Simulation summary

Calculations on a Ga atom (bonded to 4 O; 2.89 Å from the defect) at an O vacancy (charge +2; the missing O was bonded to 2 In, 1 Ga and 1 Zn; nearest metals In at 2.3 Å, In at 2.3 Å, Zn at 2.5 Å, Ga at 2.9 Å and Ga at 3.2 Å) in InGaZnO<sub>4</sub> with an amorphous structure with HSE06 on r2SCAN geometries (remark: such values missed their lab check; a learned potential made the glass) yield a nuclear quadrupole coupling constant C_Q of ⁷¹Ga of 29.5 MHz.

With LDA, we obtain for monoclinic (P21/c) HfO2 with Ti on 6.25% of the cation sites (clamped to the polar phase's (001) plane at +2% biaxial strain, in its own lowest orientation, one quasi-random Hf30Ti2O64 cell) (remark: not checked against measurements) a short lattice constant of the pseudocubic cell of 5.054 Å, a median of the three pseudocubic lattice parameters of 5.057 Å and a largest pseudocubic lattice parameter of 5.273 Å.

With rev-vdW-DF2, we obtain for the reaction TiCpCl3(g) + 3/2 [AlI3]2(g) + 9/2 H2(g) → TiAl(s) + AlCp(g) + AlCl3(g) + 9 HI(g) (remark: this method missed its lab check, putting depositions too far uphill) a reaction energy without zero-point or thermal corrections of 11.41 eV, a Gibbs free energy of reaction at 200 °C and 1 bar partial pressure of each gas of 8.12 eV, a Gibbs free energy of reaction at 300 °C and 1 bar partial pressure of each gas of 7.51 eV and a Gibbs free energy of reaction at 400 °C and 1 bar partial pressure of each gas of 6.92 eV.

Calculations on the product complex of the gas-phase ligand exchange Ru(Me-amd)2(CO)2 + Al(CH3)3 → Ru(Me-amd)(CH3)(CO)2 + Al(Me-amd)(CH3)2 (singlet; Me-amd: N,N'-dimethylacetamidinate) with ωB97X-D3(BJ) yield a ruthenium–nitrogen distance for the bond that the reaction cleaves of 2.21 Å, a Mayer bond order for the ruthenium–nitrogen bond that undergoes cleavage in the reaction of 0.57, an aluminum–carbon distance for the bond that the reaction cleaves of 3.86 Å, a Mayer bond order for the aluminum–carbon bond that undergoes cleavage in the reaction of 0.00, a Ru-C bond distance (bond that forms during the reaction) of 2.10 Å and a Mayer bond order of the new Ru–C bond made by the reaction of 1.04.

With r²SCAN, we obtain for the recoil ejection of SiF from the surface of rearranged a-Si<sub>3</sub>N<sub>4</sub> + F + NH system (kick along the outward normal to the group SiF as a whole, which has 3 Si-N bonds to the surface and whose Si lies 1.49 Å below the highest atom, 1.16 nm² cell at 0 K) (remark: a learned potential made the glass; on a coarse k-mesh that may miss the band edges) a theoretical initial band gap of the slab (before the kick) of 4.46 eV.

With rev-vdW-DF2//r2SCAN+rVV10, we obtain for the reaction [C6H6N]* + Ru(tmm)(CO)3 → [C6H6N]Ru(tmm)(CO)2* + CO (Ru(tmm)(CO)3 = tricarbonyl(trimethylenemethane)ruthenium) at a full inhibitor layer of aniline (bound by aniline + OH* → C6H6N* + H2O; 4.2 per nm²) on amorphous HfO<sub>2</sub> with 6.7 OH/nm² (1.19 nm² cell) (remark: not checked against measurements; from a constrained structure, not a true saddle; one patch of a glass that a learned potential made) an energy of the transition state with respect to the separated reactants of 3.95 eV and a ΔE‡ (from the adsorbed state) of 4.38 eV.

Calculations on polar orthorhombic (Pca21) ZrO2 with Gd on 6.25% of the cation sites, Ge on 3.12% of the cation sites and compensating vacancies on 1.56% of the O sites (stress-free, one quasi-random Zr29Gd2GeO63 cell, uniform polarization reversal through the tetragonal structure) with LDA (remark: the same calculation in r2SCAN+rVV10 missed its lab check; probably an upper bound; real films switch at far lower fields) yield an intrinsic coercive field for forward switching, from the steepest slope of the energy path of 11.9 MV/cm and a backward intrinsic coercive field (maximum-slope estimate from the switching path) of 9.5 MV/cm.

With r2SCAN-D4/SMD//B3LYP-D4, we obtain for HF<sub>2</sub>⁻-mediated Si–N bond breaking in the SiF<sub>3</sub>-NH<sub>2</sub> cluster model of silicon nitride in water (3 further explicit waters, etchant at 1 mol/L, an alternative to the lowest path found, associative path) (remark: this method missed its lab check; rough, as a constrained structure stands in for a saddle; ωB97M-V's Si-N barriers are far below those from measured etch rates) a largest free energy barrier at 25 °C measured from the reactants or any preceding minimum of 60.5 kJ/mol.

With ωB97X-D3(BJ), we obtain for gaseous [(LiH)2]⁺ (doublet, cation of: lithium hydride dimer) a vibrational wavenumber in the harmonic approximation (mode 1 out of 6, lowest first) of 334 1/cm, a vibrational wavenumber in the harmonic approximation (mode 2 out of 6, lowest first) of 420 1/cm, a vibrational wavenumber in the harmonic approximation (mode 3 out of 6, lowest first) of 465 1/cm, a vibrational wavenumber in the harmonic approximation (mode 4 out of 6, lowest first) of 971 1/cm, a vibrational wavenumber in the harmonic approximation (mode 5 out of 6, lowest first) of 1107 1/cm and a vibrational wavenumber in the harmonic approximation (mode 6 out of 6, lowest first) of 1179 1/cm.

Calculations on Al-site Nb at the (111) ISF in Al (Fm-3m) with r2SCAN (VASP) (remark: not checked against measurements; the reference site may not be converged) yield an E<sub>seg</sub> at the site nearest the fault plane, negative for binding of -0.130 eV.

With rev-vdW-DF2, we obtain for the reaction Rh(EtCp)(chd)* → Rh(cyclo[CH2CHCHCHCHCH])(EtCp)* + H* on Rh(111) (chd: 1,3-cyclohexadiene) (remark: this method missed its lab check) an E<sub>a</sub> from the adsorbed reactant of 0.77 eV and a TS energy vs. gas-phase reactant of -0.73 eV.

With B2GP-PLYP-D3(BJ)//ωB97X-D3(BJ), we obtain for the gas-phase ion-pair formation e⁻ + tBu-dad → (CH3)3CNCH⁺ + (CH3)3CNCH⁻ + e⁻ (parent molecule: 1,4-di-tert-butyl-1,4-diazabutadiene) (remark: not checked against measurements) a thermodynamic threshold energy at 0 K of 9.10 eV.